Relaxed structures from a DFT study of Ti on Hf's site next to interstitial H in HfO2 (Pca21)

They can include metastable forms, forms that only their symmetry keeps from distorting, and reference structures, such as a clean host or a free molecule. Many lattices were held, and may come from another functional. Learned potentials proposed many of the starting structures, and made any amorphous part.

A supercell with the defect (1 H, 47 Hf, 96 O and 1 Ti atoms, charge +2, net moment 1 μB), relaxed in HSE06:
145
Lattice="-5.2461 -10.0602 5.0588 -5.2461 5.0301 -10.1176 5.2461 -5.0301 -10.1176" pbc="T T T"
Hf -0.18 -1.167 -17.691
O -1.411 -4.85 -16.445
O -1.414 0.195 -16.428
O -0.746 -2.176 -15.877
Hf -2.436 -6.243 -15.205
Hf 0.153 -3.855 -15.175
Hf -2.496 -1.181 -15.218
O -3.801 -5.215 -13.933
O -1.257 -4.852 -13.907
O -3.851 -0.208 -13.908
O -1.227 0.041 -13.889
O -4.532 -7.881 -13.383
O -1.921 -7.202 -13.366
O -2.18 -2.401 -13.373
O -4.358 -2.866 -13.288
O 0.614 -2.855 -13.348
Ti -2.779 -4.095 -12.774
Hf -2.802 -8.891 -12.645
Hf -5.417 -6.229 -12.622
Hf -0.175 -6.219 -12.647
Hf 2.435 -3.86 -12.644
Hf -0.109 -1.145 -12.568
Hf -2.801 1.171 -12.639
O -4.038 -10.249 -11.37
O -1.404 -9.855 -11.38
O -4.02 -5.157 -11.438
O 1.181 -5.195 -11.382
O -1.508 -4.783 -11.434
O 3.815 -4.842 -11.385
O -3.988 -0.214 -11.353
O -1.366 0.232 -11.376
O -3.357 -7.89 -10.838
O -5.943 -7.207 -10.828
O -0.713 -7.167 -10.837
O 1.91 -2.827 -10.849
O -5.892 -2.183 -10.845
O -0.727 -2.149 -10.816
O -3.317 2.161 -10.831
O -3.241 -2.895 -10.713
H -2.477 -3.474 -10.549
Hf -2.445 -11.223 -10.111
Hf -5.087 -8.912 -10.088
Hf 0.177 -8.881 -10.119
Hf -2.466 -6.225 -10.122
Hf 2.794 -6.207 -10.109
Hf -5.128 -3.893 -10.09
Hf 0.205 -3.828 -10.101
Hf -2.4 -1.04 -10.059
Hf -5.062 1.196 -10.092
O -1.21 -9.872 -8.853
O -3.849 -5.223 -8.88
O 1.407 -5.205 -8.855
O -1.225 -4.821 -8.896
O -6.449 0.181 -8.859
O -3.828 -10.246 -8.839
O -6.471 -4.867 -8.847
O 4.03 -4.839 -8.847
O -3.823 -0.158 -8.825
O -1.187 0.212 -8.843
O -1.943 -12.228 -8.302
O -4.545 -7.914 -8.291
O 0.705 -7.885 -8.322
O -7.143 -7.245 -8.323
O -1.92 -7.187 -8.319
O 3.328 -7.198 -8.306
O -4.551 -2.871 -8.296
O 0.722 -2.847 -8.31
O -7.157 -2.181 -8.314
O -1.911 -2.15 -8.297
O -4.543 2.184 -8.293
Hf -0.178 -11.252 -7.596
Hf -2.777 -8.876 -7.59
Hf 2.452 -8.892 -7.599
Hf -5.414 -6.216 -7.572
Hf -0.172 -6.194 -7.608
Hf -8.05 -3.868 -7.585
Hf 2.458 -3.853 -7.583
Hf -2.804 -3.843 -7.581
Hf -5.41 -1.177 -7.579
Hf -0.163 -1.17 -7.566
Hf -2.798 1.204 -7.542
O 1.212 -10.266 -6.338
O -4.007 -10.238 -6.316
O -1.39 -9.861 -6.318
O -9.285 -5.226 -6.322
O -4.016 -5.221 -6.337
O 1.223 -5.225 -6.33
O -6.652 -4.847 -6.329
O -1.394 -4.841 -6.342
O -4.036 -0.183 -6.312
O -1.406 0.192 -6.32
O -0.705 -12.234 -5.782
O -3.304 -7.882 -5.78
O 1.889 -7.901 -5.811
O -5.938 -7.181 -5.759
O -0.686 -7.201 -5.79
O -8.578 -2.878 -5.79
O -3.325 -2.861 -5.777
O 1.915 -2.869 -5.778
O -5.946 -2.177 -5.775
O -0.703 -2.163 -5.77
O -3.352 2.177 -5.751
Hf 0.169 -13.925 -5.057
Hf 0.174 -8.908 -5.116
Hf -2.424 -6.193 -5.061
Hf -5.066 -3.871 -5.061
Hf 0.17 -3.848 -5.059
Hf -2.456 -1.167 -5.051
Hf -2.421 -11.231 -5.04
Hf -5.032 -8.843 -5.036
Hf -7.694 -6.198 -5.046
O -3.802 -10.228 -3.792
O -1.146 -9.862 -3.778
O -9.088 -5.219 -3.789
O -3.822 -5.22 -3.8
O -6.458 -4.84 -3.796
O -1.218 -4.83 -3.8
O -3.862 -0.177 -3.792
O -1.224 0.195 -3.794
O -1.805 -7.234 -3.264
O -4.541 -2.857 -3.251
O -1.911 -12.222 -3.243
O -4.495 -7.862 -3.242
O -7.155 -7.194 -3.236
O 0.706 -2.874 -3.235
O -1.923 -2.162 -3.247
Hf -2.776 -8.882 -2.513
Hf -5.415 -6.191 -2.519
Hf -0.173 -6.143 -2.504
Hf -2.8 -3.848 -2.528
Hf -0.183 -1.174 -2.526
O -4.024 -10.243 -1.264
O -1.411 -9.887 -1.25
O -4.02 -5.212 -1.268
O -1.38 -4.851 -1.277
O -3.308 -7.887 -0.717
O -5.955 -7.199 -0.717
O -3.334 -2.852 -0.729
O -0.707 -2.17 -0.711
Hf -2.46 -11.249 0.009
Hf -5.073 -8.887 0.005
Hf -2.439 -6.206 0.014
O -3.843 -10.263 1.266
O -3.833 -5.219 1.25
O -4.542 -7.896 1.804
